First-principles data

r²SCAN predicts that Ti4PdBi2 in I4/mcm has a bulk modulus of 84 GPa.
r²SCAN gives ZrGe in Cmcm a bulk modulus of 131 GPa.
r²SCAN predicts that monoclinic Ag2Mo2O7 in P21/c has a bulk modulus of 66 GPa.
r²SCAN predicts that tetragonal PtFeP in P4/nmm has a bulk modulus of 151 GPa.
r²SCAN gives Ca5NbN4F2 in Amm2 a bulk modulus of 71 GPa.
r²SCAN gives triclinic Mg7H4As6O24 in P-1 a bulk modulus of 95 GPa.
r²SCAN gives orthorhombic GaLa3OS5 in Pnma a bulk modulus of 76 GPa.
r²SCAN predicts that hexagonal Fe6HfP4 in P-6m2 has a bulk modulus of 158 GPa.
r²SCAN predicts that orthorhombic ZrLa2S5 in Pnma has a bulk modulus of 79 GPa.
r²SCAN+rVV10 gives trigonal InKBr3 in P-3 a bulk modulus of 17 GPa.
r²SCAN gives hexagonal ZnV4GeN2 in P-6m2 a bulk modulus of 136 GPa.
r²SCAN+rVV10 predicts that monoclinic ZnN4H8Te in P21 has a bulk modulus of 22 GPa.
r²SCAN predicts that cubic In3U in Pm-3m has a bulk modulus of 69 GPa.
r²SCAN gives monoclinic NiCa2Si2 in C2/m a bulk modulus of 64 GPa.
r²SCAN gives δ-Al3Ni2 a bulk modulus of 146 GPa.
r²SCAN predicts that tetragonal Zn5Au4Pd in P4/mmm has a bulk modulus of 140 GPa.